When a rhombohedral Sr3P2O8 (0001)/cubic RbCl (100) stack is calculated with r²SCAN+rVV10, the work of separation (WoS) is 0.49 J/m2, the minimum interfacial distance is 2.91 Å and the interface dipole potential is -0.60 eV.

When I-4 Ni3P(100) on Pca21 PtGeSe(010) is calculated with r²SCAN+rVV10 (remark: this method failed a lab check: work of separation), the work of separation (WoS) is 1.83 J/m2.

When P63/m Si3N4(10-10) on R-3m SnSb2Te4(0001) is calculated with r²SCAN+rVV10, the work of separation (WoS) is 0.84 J/m2, the minimum interfacial distance is 2.03 Å and the interface dipole potential is 0.76 eV.

We ran r²SCAN+rVV10 on Al3Sc (111) on A-type sesquioxide-type La2O3 (0001) (remark: this method failed its lab check) and found that its interfacial cleavage energy is 1.18 J/m2, its Wad (capped at 2γ_metal) is 1.18 J/m2 and its wetting angle is 102 degrees.

We ran r²SCAN+rVV10 on a cubic Ir (111)/delafossite PtCoO2 (0001) stack and found that its work of separation (WoS) is 6.18 J/m2, its minimum interfacial distance is 2.74 Å and its Φ(Ir) − Φ(PtCoO2) is 0.27 eV.

We ran r²SCAN+rVV10 on an orthorhombic PtGe (101)/rhombohedral InGaZnO4 (11-20) stack (remark: this method failed a lab check: work of separation) and found that its work of separation (WoS) is 1.31 J/m2.

When a cubic ZrO2 (110)/tetragonal AlInP2 (100) [zincblende (110)] stack is calculated with r²SCAN+rVV10, the work of separation (WoS) is 1.28 J/m2, the minimum interfacial distance is 1.72 Å and the interface dipole potential is -1.77 eV.

When a pyrite-type RuTe2 (110)/orthorhombic ThS2 (100) stack is calculated with r²SCAN+rVV10, the work of separation (WoS) is 0.93 J/m2, the minimum interfacial distance is 2.37 Å and the interface dipole potential is -0.92 eV.

When a C15 YNi2 (110)/cubic Sc2O3 (110) stack is calculated with r²SCAN+rVV10 (remark: this method failed a lab check: work of separation), the work of separation (WoS) is 2.15 J/m2.

We ran r²SCAN+rVV10 on a monoclinic ZnSiO3 (100)/InSe (0001) (P6_3/mmc) stack and found that its work of separation (WoS) is 0.48 J/m2, its minimum interfacial distance is 2.54 Å and its interface dipole potential is 0.86 eV.

We ran r²SCAN+rVV10 on a CaFe2O4-type SrY2O4 (100)/trigonal Pd3P2S8 (0001) stack and found that its work of separation (WoS) is 0.20 J/m2, its minimum interfacial distance is 2.55 Å and its interface dipole potential is -0.74 eV.

When Pnma LaBO3(101) on P42/nmc HfO2(001) is calculated with r²SCAN+rVV10, the work of separation (WoS) is 1.59 J/m2, the minimum interfacial distance is 1.54 Å and the interface dipole potential is -1.54 eV.